Computed values

Q: What does r2SCAN+rVV10 give for triclinic C20H22AuF6N2O6Sb (#2)?
A: The nearest-neighbour bond length d(H–C) is 1.08 angstrom, the nearest-neighbour bond length d(N–C) is 1.16 angstrom, the nearest-neighbour bond length d(C–O) is 1.33 angstrom, the shortest C–C distance is 1.38 angstrom, the nearest-neighbour bond length d(Sb–F) is 1.89 angstrom and the nearest-neighbour bond length d(N–Au) is 1.93 angstrom.

Q: What does r2SCAN+rVV10 give for monoclinic SrPbSn2Se4 (#10)?
A: The nearest-neighbour bond length d(Sn–Se) is 3.02 angstrom, the nearest-neighbour bond length d(Sr–Se) is 3.08 angstrom and the nearest-neighbour bond length d(Pb–Se) is 3.09 angstrom.

Task: estimate the DFT (r2SCAN) result for V2Ni5Ir (Pbam).
Answer: nearest-neighbour bond length d(V–Ni) 2.48 angstrom, shortest Ni–Ni distance 2.50 angstrom and nearest-neighbour bond length d(V–Ir) 2.53 angstrom

Q: What does r2SCAN+rVV10 give for monoclinic FeTaTe2 (#8)?
A: The nearest-neighbour bond length d(Fe–Ta) is 2.52 angstrom and the nearest-neighbour bond length d(Fe–Te) is 2.52 angstrom.